r²SCAN gives scandium sesquioxide (R-3c) (T = 600 K) a lattice thermal conductivity (a) of 7.4 W/(m K), a lattice thermal conductivity (b) of 7.4 W/(m K) and a lattice thermal conductivity (c) of 7.2 W/(m K).